Computed values

| Crystal | Theory | Remark | Result |
|---|---|---|---|
| Cu on W's site in free-standing monolayer 2H-WS2 | HSE06 | a lower bound, as the guest's own compounds aren't counted; not checked against measurements | formation energy of the neutral defect, W-rich, relative to face-centred cubic Cu 6.19 eV; formation energy of the neutral defect, S-rich, relative to face-centred cubic Cu 3.45 eV |
| O on S's site beside O on S's site in the same plane in free-standing monolayer 2H-MoS2 | HSE06 | a lower bound, as the guest's own compounds aren't counted; not checked against measurements | E_form of the neutral defect, Mo-rich, O reference: O2 gas -4.93 eV; E_form of the neutral defect, S-rich, O reference: O2 gas -2.00 eV |
| Se-substitutional F in freestanding ML 2H-MoSe2 | rev-vdW-DF2 | not checked against measurements | zero-charge defect formation energy, reservoirs F2 gas and elemental solid Se -0.67 eV |
| P at the Se position paired with a vacancy of Se across the layer in a free-standing 2H-WSe2 monolayer | r2SCAN+rVV10 | not checked against measurements | formation energy when neutral (from black P and solid Se) 4.23 eV |
| Te-substitutional In in freestanding ML 2H-MoTe2 | HSE06 | not checked against measurements | neutral formation energy referenced to solid In and solid Te 2.38 eV |
| vacancy of N in free-standing monolayer h-BN | r2SCAN+rVV10 | not checked against measurements | neutral defect formation energy referenced to N2 gas 7.95 eV; E^f(q = 0) at the B-rich limit 5.26 eV; E^f(q = 0) at the N-rich limit 7.95 eV |
| Mn substituting for Hf in free-standing monolayer 1T-HfSe2 | r2SCAN+rVV10 | not checked against measurements | formation energy when neutral (from α-Mn and hcp Hf) 2.92 eV |
| I substituting for S in free-standing monolayer 1T-SnS2 | r2SCAN+rVV10 | a lower bound, as the guest's own compounds aren't counted; not checked against measurements | formation energy of the neutral defect (Sn-rich, I from solid I) 0.24 eV; formation energy of the neutral defect (S-rich, I from solid I) 0.93 eV |